1. isolated neutral F–Kr diatomic system, most stable electronic state found within the spin-unrestricted approach: scalar-relativistic r2SCAN N_α − N_β at R = 1.6 Å 1, N_α − N_β at R = 1.8 Å 1, N_α − N_β at R = 2 Å 1, N_α − N_β at R = 2.2 Å 1, N_α − N_β at R = 2.4 Å 1
2. isolated neutral Na–V diatomic system, most stable electronic state found within the spin-unrestricted approach: scalar-relativistic r2SCAN (remark: spin-contaminated, so the true ground state's may differ) N_α − N_β at R = 2.6 Å 4
3. isolated neutral C–Hg diatomic system, most stable electronic state found within the spin-unrestricted approach: scalar-relativistic r2SCAN N_α − N_β at R = 1.8 Å 2, N_α − N_β at R = 2 Å 2
4. isolated neutral Cl–Kr diatomic system, most stable electronic state found within the spin-unrestricted approach: scalar-relativistic r2SCAN N_α − N_β at R = 1.8 Å 1, N_α − N_β at R = 2 Å 1, N_α − N_β at R = 2.2 Å 1, N_α − N_β at R = 2.4 Å 1, N_α − N_β at R = 2.6 Å 1, N_α − N_β at R = 2.8 Å 1
5. isolated neutral Ir–Bi diatomic system, most stable electronic state found within the spin-unrestricted approach: scalar-relativistic r2SCAN N_α − N_β at R = 1.1 Å 2, N_α − N_β at R = 1.2 Å 2, N_α − N_β at R = 1.3 Å 2, N_α − N_β at R = 1.4 Å 2, N_α − N_β at R = 1.5 Å 0.00, N_α − N_β at R = 1.6 Å 0.00
6. an isolated pair of neutral Cr and Ta atoms, lowest electronic state found, spin-unrestricted: scalar-relativistic r2SCAN (remark: spin-contaminated, so the true ground state's may differ) N_α − N_β at R = 1.6 Å 1, N_α − N_β at R = 1.8 Å 1, N_α − N_β at R = 2 Å 1
7. isolated neutral Br–Ir diatomic system, most stable electronic state found within the spin-unrestricted approach: scalar-relativistic Hartree-Fock (remark: unlike r2SCAN's) N_α − N_β at R = 2.2 Å 4
8. isolated neutral Sc–Fe diatomic system, most stable electronic state found within the spin-unrestricted approach: scalar-relativistic MP2 (remark: less sure, as one determinant describes the pair poorly; unlike r2SCAN's) N_α − N_β at R = 1.8 Å 3
9. an isolated pair of neutral V and Sr atoms, lowest electronic state found, spin-unrestricted: scalar-relativistic r2SCAN N_α − N_β at R = 1.2 Å 3, N_α − N_β at R = 1.3 Å 3, N_α − N_β at R = 1.4 Å 3, N_α − N_β at R = 1.5 Å 3, N_α − N_β at R = 1.6 Å 5, N_α − N_β at R = 1.8 Å 5
10. an isolated pair of neutral Li and F atoms, lowest electronic state found, spin-unrestricted: scalar-relativistic r2SCAN (remark: spin-contaminated, so the true ground state's may differ) N_α − N_β at R = 0.1 Å 0.00, N_α − N_β at R = 0.125 Å 0.00, N_α − N_β at R = 0.15 Å 0.00
11. isolated neutral P–W diatomic system, most stable electronic state found within the spin-unrestricted approach: scalar-relativistic LDA (remark: unlike r2SCAN's) N_α − N_β at R = 1.3 Å 3
12. isolated neutral Ne–Pt diatomic system, most stable electronic state found within the spin-unrestricted approach: scalar-relativistic r2SCAN (remark: spin-contaminated, so the true ground state's may differ) N_α − N_β at R = 0.7 Å 0.00, N_α − N_β at R = 0.8 Å 0.00
13. an isolated pair of neutral Ne and Ti atoms, lowest electronic state found, spin-unrestricted: scalar-relativistic CCSD(T) (remark: unlike r2SCAN's) N_α − N_β at R = 2.6 Å 2, N_α − N_β at R = 2.8 Å 2
14. isolated neutral Si–Ni diatomic system, most stable electronic state found within the spin-unrestricted approach: scalar-relativistic ωB97M-V (remark: unlike r2SCAN's) N_α − N_β at R = 0.6 Å 0.00, N_α − N_β at R = 1.3 Å 0.00
15. isolated neutral Mg–S diatomic system, most stable electronic state found within the spin-unrestricted approach: scalar-relativistic Hartree-Fock (remark: unlike r2SCAN's) N_α − N_β at R = 0.125 Å 2, N_α − N_β at R = 0.15 Å 2, N_α − N_β at R = 0.3 Å 4, N_α − N_β at R = 2 Å 2
16. isolated neutral Mn–Rb diatomic system, most stable electronic state found within the spin-unrestricted approach: scalar-relativistic r2SCAN N_α − N_β at R = 0.6 Å 0.00, N_α − N_β at R = 0.7 Å 0.00, N_α − N_β at R = 0.8 Å 0.00, N_α − N_β at R = 0.9 Å 0.00, N_α − N_β at R = 1 Å 2, N_α − N_β at R = 1.1 Å 2
17. isolated neutral Zn–Pd diatomic system, most stable electronic state found within the spin-unrestricted approach: scalar-relativistic PBE0 (remark: unlike r2SCAN's) N_α − N_β at R = 0.3 Å 2
18. isolated neutral Ba–W diatomic system, most stable electronic state found within the spin-unrestricted approach: scalar-relativistic r2SCAN (remark: spin-contaminated, so the true ground state's may differ) N_α − N_β at R = 0.7 Å 2, N_α − N_β at R = 1.5 Å 0.00, N_α − N_β at R = 1.6 Å 0.00, N_α − N_β at R = 1.8 Å 0.00, N_α − N_β at R = 2 Å 0.00, N_α − N_β at R = 2.6 Å 4
19. isolated neutral Na–Sc diatomic system, most stable electronic state found within the spin-unrestricted approach: scalar-relativistic Hartree-Fock (remark: unlike r2SCAN's) N_α − N_β at R = 0.2 Å 2, N_α − N_β at R = 0.6 Å 4, N_α − N_β at R = 0.7 Å 4, N_α − N_β at R = 0.8 Å 4, N_α − N_β at R = 1 Å 2, N_α − N_β at R = 1.1 Å 2
20. isolated neutral Rh–Lu diatomic system, most stable electronic state found within the spin-unrestricted approach: scalar-relativistic r2SCAN (remark: spin-contaminated, so the true ground state's may differ) N_α − N_β at R = 0.9 Å 0.00, N_α − N_β at R = 1.1 Å 0.00, N_α − N_β at R = 1.2 Å 0.00, N_α − N_β at R = 1.3 Å 0.00, N_α − N_β at R = 1.4 Å 0.00, N_α − N_β at R = 1.5 Å 0.00
21. an isolated pair of neutral Co and Cd atoms, lowest electronic state found, spin-unrestricted: scalar-relativistic r2SCAN N_α − N_β at R = 0.7 Å 1, N_α − N_β at R = 0.8 Å 1, N_α − N_β at R = 1.1 Å 3, N_α − N_β at R = 1.3 Å 1, N_α − N_β at R = 1.4 Å 1, N_α − N_β at R = 1.8 Å 3
22. homonuclear pair of neutral indium atoms in isolation, most stable electronic state found within the spin-unrestricted approach: scalar-relativistic LDA (remark: unlike r2SCAN's) N_α − N_β at R = 0.5 Å 2
23. isolated neutral Ru–Pd diatomic system, most stable electronic state found within the spin-unrestricted approach: scalar-relativistic r2SCAN N_α − N_β at R = 0.9 Å 2, N_α − N_β at R = 1 Å 2, N_α − N_β at R = 1.1 Å 2, N_α − N_β at R = 1.2 Å 2, N_α − N_β at R = 1.3 Å 2, N_α − N_β at R = 1.4 Å 2
24. an isolated pair of neutral Ta and Bi atoms, lowest electronic state found, spin-unrestricted: scalar-relativistic r2SCAN (remark: spin-contaminated, so the true ground state's may differ) N_α − N_β at R = 1.5 Å 2, N_α − N_β at R = 1.6 Å 2